| formula | symmetry | system | theory | result |
|---|---|---|---|---|
| S4 Si1 Sr3 | #47 | - | DFT-r2SCAN | bulk elastic modulus 55 GPa |
| CrTiBr6 | P-31c | element: Cr | PBEsol+U+V (U and V by linear response) | maximum local magnetic moment (PBEsol+U+V) 3.13 Bohr magnetons |